DFT results

ensemble Monte Carlo (on r²SCAN's valleys corrected by HSE06) gives Be2SnGeP4 (space group I-4) (remark: with couplings borrowed from higher states) an electron drift velocity under an applied field of 100 kV/cm of 1.06 10⁷ cm/s.

ensemble Monte Carlo (on r²SCAN's valleys corrected by HSE06) predicts that InAsSe (space group Pnma) has an electron drift velocity under an applied field of 100 kV/cm of 0.71 10⁷ cm/s.

ensemble Monte Carlo (on r²SCAN's valleys corrected by HSE06, with an input set by hand) gives PbCd(BO3)2 (space group R-3) (bands: hse06, direction: fastest, kelvin: 300, field: 100, length: 50, deformation: 0.5) (remark: with an input chosen by hand) an electron drift velocity under an applied field of 100 kV/cm of 0.53 10⁷ cm/s, an average carrier energy for electrons under a 100 kV/cm applied field of 0.050 eV, an electron v_avg from x = 0 to 50 nm under an applied field of 100 kV/cm of 0.51 10⁷ cm/s and a MC-simulated electron mobility μn along the applied field of 62 cm²/(V s).

ensemble Monte Carlo (on r²SCAN's valleys corrected by HSE06) predicts that CdZnGe2P4 (space group I-4) has an electron drift velocity under an applied field of 100 kV/cm of 0.72 10⁷ cm/s.

ensemble Monte Carlo (on r²SCAN's valleys corrected by HSE06) gives Li2Cd3GeTe3Se2S (space group P1) an electron drift velocity under an applied field of 100 kV/cm of 0.96 10⁷ cm/s.

ensemble Monte Carlo (on r²SCAN's valleys corrected by HSE06) gives SiAsS (space group P-1) (remark: with couplings borrowed from higher states) an electron drift velocity under an applied field of 100 kV/cm of 0.61 10⁷ cm/s.

ensemble Monte Carlo (on r²SCAN's valleys corrected by HSE06) predicts that orthorhombic SiS2 (remark: with couplings borrowed from higher states) has an electron drift velocity under an applied field of 100 kV/cm of 0.55 10⁷ cm/s.